| Formula | Case | Method | Remark | Shortest C–H bond [Å] | Largest bonded C–H distance [Å] | z coordinate relative to the highest non-hydrogen atom of the slab without adsorbate [Å] |
|---|---|---|---|---|---|---|
| fluorinated monoclinic HfO2(-111), with 18.3 F per nm² | C atom (bonded to 2 H, N and C; C-N 1.48 Å, C-C 1.52 Å) of intact adsorbed Hf(NEtMe)4, coverage 0.76 per nm² | r²SCAN+rVV10 | the surface is metastable, as it has a lower form; a bond of the surface opens | 1.09 | 1.10 | 2.7 |